Simulation summary

Formula, Space group, Case, Method, Remark, Result, experiment
C4 Mo2 Ta1 W1, "P3m1, #156", "(11-20) surface, 5.8 Å film", GGA-PBEsol, -, work function φ 4.3 eV, -
C1 N3 V1 W3, "P3m1, #156", -, PET-MAD-S 1.6 (machine-learned potential), without LO-TO splitting, highest phonon wavenumber at q = 0 (without LO–TO splitting) 657 cm⁻¹, -
LaMnO3, R-3c, -, HSE, -, calculated bandgap 0.0 eV, "LaMnO3 (orthorhombic perovskite, Pnma): optical gap 1.1 eV (approximate)"
ordered Zr0.5Ti0.5S2, "P2/m, #10", "nanosheet, 2 layers", r²SCAN+D3(BJ), -, harmonic mean of the directional hole effective masses 0.231 m_0, -
BaCaZn2Ga2, P-3m1, "Al substituting for Ga, 1 in 8", r²SCAN, -, lattice parameter along the a axis 4.587 angstrom; c lattice constant 8.019 angstrom; average bond length at the dopant site (3 nearest neighbors) 2.649 angstrom; per-atom volume change ΔV/V0 0.500 %, -
ordered In0.5Al0.5P0.5As0.5, "Cm, #8", "neutral vacancy on the aluminum sublattice (next to 1 As and 3 P), 36-atom cell, from the pure elements", r²SCAN, -, ΔEf 5.0 eV, -
Br6 Mn1 Rb1 V1, "P312, #149", "(11-20) surface, 13.3 Å film", vdW-DF-cx, -, total magnetic moment per atom 0.8 μB per atom, -
Cs2BaCdHgS4, Cm, -, GGA-PBEsol, -, polycrystalline transverse sound velocity 1.597 km/s; elastic-constant Debye temperature TD 168.0 K, -
La5 Pb3 Se1, "P63/mcm, #193", "neutral selenium self-interstitial, 36-atom cell", r²SCAN, -, D(E) averaged from about 0.4 eV below to about 0.4 eV above EF 0.594 states/eV per atom, -
Ge3 Y5, "P63/mcm, #193", -, GGA-PBEsol, -, D(E) averaged from about 0.4 eV below to about 0.4 eV above EF 0.640 states/eV per atom, -
Ca1 O1 Ru2 S5, "Cm, #8", -, LDA, -, D(E) averaged from about 0.4 eV below to about 0.4 eV above EF 0.446 states/eV per atom, -
Au2 Cu2 In1 Sb1, "Imm2, #44", -, r²SCAN, -, D(E) averaged from about 0.4 eV below to about 0.4 eV above EF 0.278 states/eV per atom, -
wolframite-type MgWO4, -, "cadmium replacing tungsten, 1 in 4", GGA-PBEsol, -, substitution energy E_sub 12.3 eV, -
O12 Sr4 Ta1 Ti3, "Im-3m, #229", -, LDA, -, D(E) averaged from about 0.4 eV below to about 0.4 eV above EF 0.165 states/eV per atom, -
Bi1 Se2 Ti1, "P-6m2, #187", "neutral vacancy on the bismuth sublattice, 36-atom cell", PBEsol+DMFT, -, largest paramagnetic-state d-shell local moment at long times 0.425 μ_B; largest instantaneous d-electron local moment 1.583 μ_B, -
ordered Hf0.75Zr0.25C, "P4/mmm, #123", "neutral vacancy on the zirconium sublattice, 32-atom cell, from the pure elements", PET-MAD-S 1.6 (machine-learned potential), -, ΔEf 9.2 eV, -